{"formula": "Pb3 S2 Se1", "sg": "P-3m1", "xc": "DFT (r2SCAN)", "remark": "doubtful", "hole mass (harmonic mean over directions) [m_e]": 0.143}
{"formula": "S1 Se1 Sn1", "sg": "Cc", "xc": "DFT (LDA)", "remark": "doubtful", "hole mass (harmonic mean over directions) [m_e]": 0.499}
{"formula": "Ag1 Cl2 Na1", "sg": "P-3m1", "case": "-2.25% biaxial strain parallel to (0001), zero out-of-plane strain", "xc": "DFT (LDA)", "hole mass (harmonic mean over directions) [m_e]": 1.173, "energy relative to the unstrained cell [meV/atom]": 6.167, "mean in-plane stress, positive in tension [GPa]": -2.388}
{"formula": "SnWO5", "sg": "I4mm", "xc": "DFT (PBEsol)", "remark": "doubtful", "hole mass (harmonic mean over directions) [m_e]": 1.534}